First-principles data

With DFT (r2SCAN), we obtain for Ca<sub>6</sub>GeO<sub>8</sub>(210) in Fm-3m an E<sub>surf</sub> of 1.11 J/m2.
With DFT (r2SCAN), we obtain for the (20-1) surface of CsLiZn3O4 in Cm (remark: may be polar) an E<sub>surf</sub> of 0.41 J/m2.